## Mg3Se2S (No. 9)
GW (G0W0@r²SCAN) results
calculated E_g^dir: 4.84 eV
quasi-particle pole strength at the valence band top: 0.79
CBM quasiparticle weight Z: 0.83
calculated SOC-corrected band gap: 4.75 eV
calculated E_g^dir (with SOC): 4.75 eV

## MnPoI6 (No. 162)
r²SCAN+U+rVV10 results
calculated E_g^dir: 1.90 eV
calculated SOC-corrected band gap: 0.62 eV

## BaMnO2I (No. 63)
HSE results
calculated E_g^dir: 3.97 eV
calculated SOC-corrected band gap: 3.64 eV

## scandium indium oxide Sc2In4O9 (No. 165)
HSE results
calculated E_g^dir: 4.14 eV
calculated SOC-corrected band gap: 4.01 eV